First-principles data

HISS run on FeAlSi (I4mm), neutral Fe vacancy, 27-atom cell finished: density of states within about 0.4 eV of the Fermi level = 0.146 states/eV per atom, spin polarisation near the Fermi level = 55.08 %, net spin moment of the cell = 9.041 μB, largest spin moment on one atom = 1.750 μB
vdW-DF2 run on beta-ZrSi, Cd incorporated on the Zr sublattice, 25% Cd-doped finished: density of states within about 0.4 eV of the Fermi level = 0.508 states/eV per atom